Computed values

Compound & Space group & Case & Functional & Result \\
\hline
EuHCl & P4/nmm & -0.5% uniaxial strain along [110] & PBE0 & calculated band gap Eg 2.67 eV \\
WCu2Co & #166 & - & r²SCAN & mass per unit volume 11.86 g/cm^3; average nearest-neighbour interatomic distance 2.572 angstrom; a-axis lattice constant 2.628 angstrom; unit cell dimension c 25.97 angstrom; mean bond length between the Cu site and its 12 nearest neighbours 2.636 angstrom \\
In4NPSb2 & #156 & - & r²SCAN & cell volume per atom 27.4 A^3/atom \\
Ti2Ag5 & #139 & - & EAM (force field) & stiffness matrix element C44 47.40 GPa; Poisson's ratio (Hill) 0.364; polycrystalline longitudinal elastic wave velocity vl 3.994 km/s; shear sound speed (polycrystalline) 1.848 km/s; Debye temperature ΘD from the average sound velocity 239.0 K \\